First-principles data

Compound, Symmetry, Method, Remark, Result
cubic TiN(100) on an orthorhombic Cs2S3(110) substrate, -, r²SCAN+rVV10 with HSE06 band edges, this method failed a lab check: a barrier's change between two metals on one substrate, electron barrier height 0.455 eV; hole barrier height 1.96 eV
Mn5Si3-type Y5Si3(10-10)/rhombohedral double perovskite Ba2BiSbO6(10-14) junction, -, r²SCAN+rVV10, -, shortest distance across the interface 2.05 Å; interfacial dipole energy -1.34 eV
MgAl2S4 on MgAl2Se4, -, HSE06 with r²SCAN's spin-orbit shift, -, calculated bandgap of MgAl2Se4 2.10 eV; calculated bandgap of MgAl2S4 3.02 eV
"orthorhombic YGe3(010)/rhombohedral RbHoSe2(10-14) junction, lattice match 2", -, r²SCAN+rVV10, -, shortest distance across the interface 2.86 Å; interfacial dipole energy 0.295 eV
I41md NbAs(001) on P-4m2 AlGaAs2(001) [zincblende (100)], -, r²SCAN+rVV10 with HSE06 band edges, this method failed a lab check: a barrier's change between two metals on one substrate, electron barrier height 0.799 eV; hole barrier height 0.951 eV
rock-salt NbN(100)/monoclinic NdCuS2(110) junction, -, r²SCAN+rVV10, this method failed a lab check: work of separation, work of interfacial separation 0.902 J m⁻²
chalcopyrite CuBS2(110)/hexagonal CdSe(10-10) junction, -, r²SCAN+rVV10, -, work of interfacial separation 0.379 J m⁻²; shortest distance across the interface 2.21 Å; interfacial dipole energy 0.271 eV
"Fm-3m Ar(110) on Pm-3m BaSnO3(110), fit 2", -, r²SCAN+rVV10 with HSE06 band edges, -, valence band lineup (Ar measured from BaSnO3) -3.50 eV; conduction band lineup (Ar measured from BaSnO3) 4.32 eV
ML PdS2/RuAl(110), -, r²SCAN+rVV10 with HSE06 band edges, "the sheet didn't stay whole; this method failed a lab check: a barrier's change between two contacts, against spectra", electron barrier height 0.810 eV; hole barrier height 1.43 eV
Bi2Te3 on MoTe2, -, HSE06 with r²SCAN's spin-orbit shift, "unreliable, as it has next to no gap", calculated bandgap of MoTe2 1.37 eV
Fm-3m HfC(100) on P63/mmc Zn(0001), -, r²SCAN+rVV10, -, work of interfacial separation 1.75 J m⁻²; shortest distance across the interface 2.04 Å; contact potential difference Φ(HfC) − Φ(Zn) 0.0101 eV
tetragonal InGaP2(100) [zincblende (110)]/monoclinic ScAl3N4(010) [wurtzite (11-20)] interface, -, r²SCAN+rVV10 with HSE06 band edges, -, valence band lineup (InGaP2 measured from ScAl3N4) 1.64 eV; conduction band lineup (InGaP2 measured from ScAl3N4) -1.61 eV
orthorhombic CaSnO3(010)/tetragonal K2HgO2(001) junction, -, r²SCAN+rVV10, -, work of interfacial separation 1.40 J m⁻²; shortest distance across the interface 2.31 Å; interfacial dipole energy 4.33 eV
defect chalcopyrite ZnIn2Se4(100)/tetragonal AlInP2(100) [zincblende (110)] interface, -, r²SCAN+rVV10 with HSE06 band edges, -, valence band lineup (ZnIn2Se4 measured from AlInP2) -0.203 eV; conduction band lineup (ZnIn2Se4 measured from AlInP2) -0.574 eV
hexagonal WS2(0001)/rhombohedral SnSb2Te4(0001) interface, -, r²SCAN+rVV10 with HSE06 band edges, -, valence band lineup (WS2 measured from SnSb2Te4) -0.786 eV; conduction band lineup (WS2 measured from SnSb2Te4) 0.500 eV
orthorhombic Rb2Se3(010)/orthorhombic SrBi2Ta2O9(100) interface, -, r²SCAN+rVV10 with HSE06 band edges, -, valence band lineup (Rb2Se3 measured from SrBi2Ta2O9) 1.57 eV; conduction band lineup (Rb2Se3 measured from SrBi2Ta2O9) -0.625 eV
rhombohedral Sr3P2O8(0001)/trigonal GaPO4(0001) interface, -, r²SCAN+rVV10 with HSE06 band edges, -, valence band lineup (Sr3P2O8 measured from GaPO4) 0.433 eV; conduction band lineup (Sr3P2O8 measured from GaPO4) 1.25 eV
monoclinic ScNbO4(110)/tetragonal CuGaS2(110) junction, -, r²SCAN+rVV10, -, work of interfacial separation 0.975 J m⁻²; shortest distance across the interface 1.91 Å; interfacial dipole energy -0.900 eV
tetragonal SrMoO4(001)/orthorhombic PdS2(001) junction, -, r²SCAN+rVV10, -, work of interfacial separation 0.458 J m⁻²; shortest distance across the interface 2.77 Å; interfacial dipole energy -0.00415 eV
I4/mcm Ta2B(101) on Pnma SrTa2O6(100), -, r²SCAN+rVV10 with HSE06 band edges, this method failed a lab check: a barrier's change between two metals on one substrate, electron barrier height 0.280 eV; hole barrier height 4.52 eV
cubic Si(110)/cubic RuSi(110) junction, -, r²SCAN+rVV10, -, work of interfacial separation 3.18 J m⁻²; shortest distance across the interface 2.37 Å; interfacial dipole energy -0.225 eV
rhombohedral BaNiF6(11-20)/tetragonal CuGaS2(101) interface, -, r²SCAN+rVV10 with HSE06 band edges, -, valence band lineup (BaNiF6 measured from CuGaS2) -2.88 eV; conduction band lineup (BaNiF6 measured from CuGaS2) -1.08 eV
α-NaFeO2-type KBiS2(10-14)/Nowotny–Juza LiZnP(110) junction, -, r²SCAN+rVV10, -, work of interfacial separation 0.684 J m⁻²; shortest distance across the interface 2.42 Å; interfacial dipole energy -1.06 eV
AlScCO, P6_3mc, r2SCAN, -, formation enthalpy -1.93 eV atom⁻¹
trigonal SrMg2N2(0001)/cubic BP(110) interface, -, r²SCAN+rVV10 with HSE06 band edges, -, valence band lineup (SrMg2N2 measured from BP) 0.693 eV; conduction band lineup (SrMg2N2 measured from BP) 1.69 eV
ML GaS/Pd(111), -, r²SCAN+rVV10, -, ideal work of separation (unrelaxed) 1.14 J m⁻²; interface distance d 2.22 Å; contact work function 5.36 eV; vacuum level shift on adding the 2D layer -0.677 eV
orthorhombic LaAsTe(101)/cubic NaBr(100) junction, -, r²SCAN+rVV10, -, work of interfacial separation 0.368 J m⁻²; shortest distance across the interface 3.10 Å; interfacial dipole energy 0.455 eV
Hf3Y5N8, R-3m, r2SCAN, -, mean atomic volume 13.3 Å³ per atom
"body-centered cubic W(110) on an orthorhombic CaSnO3(001) substrate, lattice match 2", -, r²SCAN+rVV10 with HSE06 band edges, this method failed a lab check: a barrier's change between two metals on one substrate, electron barrier height 0.0548 eV; hole barrier height 4.15 eV
tetragonal Ba4As2O(001)/orthorhombic AlInN2(010) [wurtzite (10-10)] junction, -, r²SCAN+rVV10, -, work of interfacial separation 1.96 J m⁻²; shortest distance across the interface 2.51 Å; interfacial dipole energy -1.80 eV
orthorhombic TiGe2(010)/cubic ScAl3(111) junction, -, r²SCAN+rVV10, -, work of interfacial separation 2.21 J m⁻²; shortest distance across the interface 2.48 Å; contact potential difference Φ(TiGe2) − Φ(ScAl3) 0.300 eV
rock-salt CaO, Fm-3m, an optimally tuned hybrid (PBE-based), -, calculated Eg^dir − Eg (optimally tuned hybrid) 0.43 eV; tuned short-range Fock exchange fraction α 28.0 %; spread of the WF selected for tuning 1.14 Å²